Calculated properties

Compound & Symmetry & Case & Functional & Result \\
\hline
MoAl₅ & P6₃22, hexagonal & W substitutional on Al (W_Al) (site 3 of 3), 1 in 30 & DFT (PBEsol) & density of states within about 0.4 eV of the Fermi energy 0.305 states/eV per atom \\
Al₄Zr₂C₅ & R3̄m, rhombohedral & In substitutional on Al (In_Al) (site 2 of 2), 8.33% In & LAK & density of states within about 0.4 eV of the Fermi energy 0.139 states/eV per atom \\
SrPt₅ & P6/mmm, hexagonal & - & HSE06 hybrid DFT & density of states within about 0.4 eV of the Fermi energy 0.512 states/eV per atom \\
RuNi2Al3 & P-3m1 & - & DFT-LDA & density of states within about 0.4 eV of the Fermi energy 0.513 states/eV per atom \\
SrRu₂IrGa₄ & R3̄m, rhombohedral & Ni substitutional on Ir (Ni_Ir), 1 in 4 & HSE06 hybrid DFT & density of states within about 0.4 eV of the Fermi energy 0.382 states/eV per atom \\
LuSc₅Hf₂N₈ & Immm, orthorhombic & - & r2SCAN meta-GGA & density of states within about 0.4 eV of the Fermi energy 0.156 states/eV per atom; enthalpy of mixing ΔH_mix from the Cmmm end members Sc₃HfN₄ and Lu₃HfN₄ 2.667 meV atom⁻¹ \\
TaMo₃ & P4/mmm, tetragonal & - & HSE12 & density of states within about 0.4 eV of the Fermi energy 0.360 states/eV per atom \\
Ta4NbC4 & I4/m & S substituting for C, 1 in 16 & HSE12s & density of states within about 0.4 eV of the Fermi energy 0.290 states/eV per atom \\
Ta5Al3 & Fmmm & neutral Al vacancy (9-fold site), 32-atom cell & v2-sregTM & density of states within about 0.4 eV of the Fermi energy 0.553 states/eV per atom \\
NiP₂ & Pnnm, orthorhombic & Ag substitutional on Ni (Ag_Ni), 25% Ag & r2SCAN+rVV10 & density of states within about 0.4 eV of the Fermi energy 0.338 states/eV per atom \\
WPd₂ & I4/mmm, tetragonal & - & r2SCAN-L & density of states within about 0.4 eV of the Fermi energy 0.683 states/eV per atom \\
L12 Fe₃Ga & Pm3̄m, cubic & In substitutional on Ga (In_Ga), 1 in 8 & r2SCAN meta-GGA & density of states within about 0.4 eV of the Fermi energy 0.474 states/eV per atom; spin polarization near the Fermi level -44.28 %; total spin moment per cell 58.68 Bohr magnetons; maximum spin magnetic moment on a single atom 2.630 Bohr magnetons \\